Computed values

r2SCAN meta-GGA run on Si₃N₄ (silicon nitride) (space group P6₃/m), β-Si3N4-type structure, in compression along [0001], other stresses relaxed finished: bond distance r_Si–N (bond stretched most by the load, compressive strain 0%) = 1.729 Å, bond distance r_Si–N (bond stretched most by the load, compressive strain 0.8%) = 1.729 Å, bond distance r_Si–N (bond stretched most by the load, compressive strain 2%) = 1.729 Å, bond distance r_Si–N (bond stretched most by the load, compressive strain 4%) = 1.729 Å, bond distance r_Si–N (bond stretched most by the load, compressive strain 6%) = 1.729 Å, bond distance r_Si–N (bond stretched most by the load, compressive strain 8%) = 1.728 Å